Calculated properties

1. α-cristobalite SiO₂ (101) with silanol number α_OH = 4.9 nm⁻² (single silanols), surface O atom (bonded to H and Si, and to Hf of the adsorbate; level with the adsorbate-free surface's top heavy atom) beside the adsorbed product of the step O-Hf(NEtMe)3* + H → O-Hf(NEtMe)2(NMeCHMe)* + H2 (earlier: Hf(NEtMe)4 binds at O-H and loses NEtMe as HNEtMe), coverage 0.61 per nm²: r2SCAN ΔSCF on r2SCAN+rVV10 geometries (remark: its lab check passed, but had no case like this; the product may have lower forms) initial-state part of the O 1s shift (relative to the substrate's own line) 0.90 eV